Simulation summary

rev-vdW-DF2 gives monoclinic MoTaSnS6 (#8) a density of states N(E) averaged over approximately E_F ± 0.2 eV of 0.366 states/eV per atom.